formula  space group  system  functional  result
RbLi2InCl6  R-3  -  PET-OMAD-S+D3(BJ) (machine-learned potential)  elastic constant C44 6.98 GPa; Poisson's ratio (Hill average) 0.281; longitudinal speed of sound in a polycrystal 3.406 km/s; transverse speed of sound in a polycrystal 1.880 km/s; elastic Debye temperature 211.1 K
W2MoReS8  Imm2  neutral Mo_W, supercell of 24 atoms  r²SCAN+SOC  density of states within about 0.4 eV of the Fermi level 0.234 states/eV per atom